Simulation summary

[r²SCAN+rVV10] AgGaTeSe [Cc], (010) surface: γ_surf = 0.4 J/m2
[r2SCAN] VW2Mo2 [C2/m], (31-1) surface: γ_surf = 3.7 J/m2
[r2SCAN] MgPd2 [Pnma], (001) surface: γ_surf = 1.5 J/m2
[r2SCAN] ditellurium pentoxide [P2_1], (102) surface: γ_surf = 0.8 J/m2